First-principles data

RbMn2Br6 (space group C2/m) / r²SCAN+U+rVV10 shifted to the HSE06 gap / theoretical blueshift of the absorption onset from the bandgap: 0.03 eV / E_onset (direct absorption, α = 10/μm): 0.77 eV / direct absorption coefficient at 589 nm: 6.9 per μm / ideal solar conversion efficiency of a 0.5 micron thick PV cell without phonon-assisted absorption: 17.2 %
At2Cl (space group C2) / r²SCAN+rVV10 shifted to the HSE06 gap / theoretical blueshift of the absorption onset from the bandgap: 0.21 eV / E_onset (direct absorption, α = 10/μm): 2.33 eV / direct absorption coefficient at 589 nm: 0.00 per μm / ideal solar conversion efficiency of a 0.5 micron thick PV cell without phonon-assisted absorption: 15.8 %
ordered Cd0.75Zn0.25O (space group Pmn21) / r²SCAN shifted to the HSE06 gap / theoretical blueshift of the absorption onset from the bandgap: 0.00 eV / E_onset (direct absorption, α = 10/μm): 1.81 eV / direct absorption coefficient at 589 nm: 12 per μm / ideal solar conversion efficiency of a 0.5 micron thick PV cell without phonon-assisted absorption: 32.9 %
CeInTe2 (space group R-3m) / r²SCAN+rVV10 shifted to the HSE06 gap / theoretical blueshift of the absorption onset from the bandgap: 0.31 eV / E_onset (direct absorption, α = 10/μm): 2.11 eV / direct absorption coefficient at 589 nm: 10 per μm / ideal solar conversion efficiency of a 0.5 micron thick PV cell without phonon-assisted absorption: 15.1 %
TlCeSe2 (space group R-3m) / r²SCAN+rVV10 shifted to the HSE06 gap / theoretical blueshift of the absorption onset from the bandgap: 0.11 eV / E_onset (direct absorption, α = 10/μm): 4.03 eV / direct absorption coefficient at 589 nm: 0.00 per μm / ideal solar conversion efficiency of a 0.5 micron thick PV cell without phonon-assisted absorption: 11.8 %
CaCd2ZnO4 (space group P2/m) / r²SCAN shifted to the HSE06 gap / theoretical blueshift of the absorption onset from the bandgap: 0.74 eV / E_onset (direct absorption, α = 10/μm): 3.51 eV / direct absorption coefficient at 589 nm: 0.00 per μm / ideal solar conversion efficiency of a 0.5 micron thick PV cell without phonon-assisted absorption: 8.7 %
Rb2TaI2Br4 (space group Fmmm) / r²SCAN+rVV10 shifted to the HSE06 gap / theoretical blueshift of the absorption onset from the bandgap: 0.43 eV / E_onset (direct absorption, α = 10/μm): 2.58 eV / direct absorption coefficient at 589 nm: 0.14 per μm / ideal solar conversion efficiency of a 0.5 micron thick PV cell without phonon-assisted absorption: 6.6 %
Cs2Ga6Ge3S14 (space group P-3m1) / r²SCAN+rVV10 shifted to the HSE06 gap / theoretical blueshift of the absorption onset from the bandgap: 1.09 eV / E_onset (direct absorption, α = 10/μm): 3.88 eV / direct absorption coefficient at 589 nm: 0.00 per μm / ideal solar conversion efficiency of a 0.5 micron thick PV cell without phonon-assisted absorption: 1.4 %
monoclinic Sm2SiO4Te / r²SCAN shifted to the HSE06 gap (remark: 4f levels left out) / theoretical blueshift of the absorption onset from the bandgap: 0.72 eV / E_onset (direct absorption, α = 10/μm): 3.47 eV / direct absorption coefficient at 589 nm: 0.00 per μm / ideal solar conversion efficiency of a 0.5 micron thick PV cell without phonon-assisted absorption: 2.4 %
Fe2InI6Cl2 (space group P1) / r²SCAN+U+rVV10 shifted to the HSE06 gap / theoretical blueshift of the absorption onset from the bandgap: 0.26 eV / E_onset (direct absorption, α = 10/μm): 2.32 eV / direct absorption coefficient at 589 nm: 5.2 per μm / ideal solar conversion efficiency of a 0.5 micron thick PV cell without phonon-assisted absorption: 22.2 %
Na3TbTm2Te6 (space group C2/m) / r²SCAN+rVV10 shifted to the HSE06 gap (remark: 4f levels left out) / theoretical blueshift of the absorption onset from the bandgap: 1.14 eV / E_onset (direct absorption, α = 10/μm): 3.03 eV / direct absorption coefficient at 589 nm: 0.00 per μm / ideal solar conversion efficiency of a 0.5 micron thick PV cell without phonon-assisted absorption: 3.1 %
Ag2Nb2(P2O7)3 (space group P63/m) / r²SCAN shifted to the HSE06 gap / theoretical blueshift of the absorption onset from the bandgap: 0.15 eV / E_onset (direct absorption, α = 10/μm): 2.85 eV / direct absorption coefficient at 589 nm: 0.00 per μm / ideal solar conversion efficiency of a 0.5 micron thick PV cell without phonon-assisted absorption: 7.7 %